DFT results

Task: estimate the RPBE on rescaled r2SCAN geometries result for fluorine trapped by the molybdenum vacancy in cubic Mo3 Si1 (No. 223) (remark: not checked against measurements).
Answer: base-10 logarithm of the number of vacancies per host atom needed to bind half of the fluorine atoms at 100 °C -44.3, base-10 logarithm of the number of vacancies per host atom needed to bind half of the fluorine atoms at 400 °C -24.7 and base-10 logarithm of the number of vacancies per host atom needed to bind half of the fluorine atoms at 800 °C -15.6